Calculated properties

reaction ScCp2Cl* → ScCp2* + Cl* on Al/Sc-terminated Al3Sc(111) precovered with 10.3 H per nm², 2.03 nm² cell / RPBE//rev-vdW-DF2 / E_TS(covered) − E_TS(clean), both relative to the gas phase 0.59 eV